Crystal	Symmetry	Functional	Result
monoclinic Bi4SeTe5	#12	r²SCAN+rVV10	centre of gravity of the occupied Te 5p states with respect to the Fermi energy -2.00 eV; occupation n_4p per Se atom 4.6; centre of gravity of the occupied Se 4p states with respect to the Fermi energy -2.99 eV
monoclinic Ag2AsS2	#12	r²SCAN	centre of gravity of the occupied S 3p states with respect to the Fermi energy -3.61 eV
lacunar spinel GaS8V4	#216	r²SCAN	centre of gravity of the occupied S 3p states with respect to the Fermi energy -3.95 eV
La2AsBr2	P-3m1	r²SCAN+rVV10	centre of gravity of the occupied As 4p states with respect to the Fermi energy -2.75 eV; occupation n_4p per Br atom 5.3; centre of gravity of the occupied Br 4p states with respect to the Fermi energy -4.85 eV
tetragonal C2Co2La	#139	r²SCAN	centre of gravity of the occupied C 2p states with respect to the Fermi energy -4.73 eV
Ba5LaSe6	C2/m	r²SCAN+rVV10	centre of gravity of the occupied Se 4p states with respect to the Fermi energy -3.66 eV
orthorhombic Ba2CuHfS5	#36	r²SCAN+rVV10	centre of gravity of the occupied S 3p states with respect to the Fermi energy -2.42 eV
rhombohedral Hf3MnTe8	#166	r²SCAN+rVV10	centre of gravity of the occupied Te 5p states with respect to the Fermi energy -2.53 eV
trigonal AgBiBr6Tl	#163	r²SCAN+rVV10	centre of gravity of the occupied Bi 6s states with respect to the Fermi energy -10.14 eV; occupation n_6p per Bi atom 2.0; occupation n_4p per Br atom 5.4; centre of gravity of the occupied Br 4p states with respect to the Fermi energy -2.34 eV
monoclinic AgAmBaS3	#12	r²SCAN+rVV10	centre of gravity of the occupied Am 5f states with respect to the Fermi energy -0.81 eV; occupation n_3p per S atom 4.9; centre of gravity of the occupied S 3p states with respect to the Fermi energy -2.71 eV
ZrAlSb2	Amm2	r²SCAN	centre of gravity of the occupied Sb 5p states with respect to the Fermi energy -2.89 eV
orthorhombic NbSbTe4	#36	r²SCAN+rVV10	centre of gravity of the occupied Te 5s states with respect to the Fermi energy -11.60 eV; occupation n_5p per Te atom 4.1; centre of gravity of the occupied Te 5p states with respect to the Fermi energy -3.29 eV